1. Nb-Pd compound Nb2Pd (space group I4/mcm), lattice fixed to that of Nb2Ni: rMS-RPBEl calculated VBM–CBM gap 0.00 eV
2. YScSn2 (space group Amm2): HSE06 calculated VBM–CBM gap 0.00 eV
3. Sb3AsS2Se4 (space group Cm): HSE06+D3(BJ) calculated VBM–CBM gap 0.42 eV
4. WNbS2Te2 (space group P-6m2), lattice fixed to that of TiWS2Te2: HLE17 calculated VBM–CBM gap 0.00 eV
5. rock-salt HfN, uniaxially strained by -2.4% along [111]: HISS+SOC calculated VBM–CBM gap 0.00 eV [measured: unstrained HfN (Fm-3m): band gap 0 eV (a metal, no gap)]
6. ordered GaTe0.125Se0.875 (space group P3m1), uniaxially strained by -1.5% along [11-20]: B3LYP+SOC calculated VBM–CBM gap 1.40 eV
7. Ta-Au compound Ta4Au (space group I4/m), (110) biaxial strain, ε = +2%: HSE06 calculated VBM–CBM gap 0.00 eV
8. Lu-Pd-Ag compound Lu2PdAg (space group P4/mmm), uniaxially strained by +0.5% along [110]: HSE06 calculated VBM–CBM gap 0.00 eV